| Compound | Case | Theory | Remark | Result |
|---|---|---|---|---|
| amorphous InGaZnO4 of low density (5.53 g/cm³) | random O atom, defect-free | LAK with a full core hole on r2SCAN geometries | such values missed their lab check; a learned potential made the glass | O K-edge XAS centroid (528–548 eV, 1 eV broadening, calibrated to the measured ZnO peak), averaged over the 5 sites bonded to 2 Ga and 1 Zn 538.65 eV; O K-edge XAS centroid (528–548 eV, 1 eV broadening, calibrated to the measured ZnO peak), averaged over the 5 sites bonded to 1 Ga and 2 Zn 538.58 eV; O K-edge XAS centroid (528–548 eV, 1 eV broadening, calibrated to the measured ZnO peak), averaged over the 4 sites bonded to 1 Ga and 3 Zn 538.51 eV; centre of gravity of the oxygen K-edge absorption spectrum over 528–548 eV, with 1 eV broadening and calibration to the measured peak of ZnO, averaged across the 5 sites with 2 In, 1 Ga and 1 Zn as bonded neighbours 538.39 eV; O K-edge XAS centroid (528–548 eV, 1 eV broadening, calibrated to the measured ZnO peak), averaged over the 5 sites bonded to 2 In and 2 Zn 538.25 eV |
| In-Ga-Zn oxide (amorphous, 2:1:3 metal atomic ratio) | O atom (of those within 4 Å) whose 1s level changes most at an O vacancy (charge 0) | r2SCAN with half a core hole | such values missed their lab check; a learned potential made the glass; some sites may ionize in a larger cell; some sites include a lasting rearrangement of the glass | O K-edge XAS centroid (528–548 eV, 1 eV broadening, calibrated to the measured ZnO peak), averaged over the 4 sites bonded to 2 In and 2 Zn 538.42 eV; centre of gravity of the oxygen K-edge absorption spectrum over 528–548 eV, with 1 eV broadening and calibration to the measured peak of ZnO, averaged across the 5 sites with 1 In, 1 Ga and 2 Zn as bonded neighbours 538.76 eV; mean change in the oxygen K-edge X-ray absorption onset energy of the same atom on introducing the defect (27 sites) -0.46 eV; change in onset energy of an atom's O K-edge absorption on introducing the defect, lowest of 27 sites -1.31 eV; maximum signed shift among 27 sites of the O K-edge NEXAFS onset from that of the same atom in the defect-free cell 0.03 eV; spread (1 s.d.) of the X-ray absorption onset shift at the oxygen K edge among 27 sites 0.30 eV |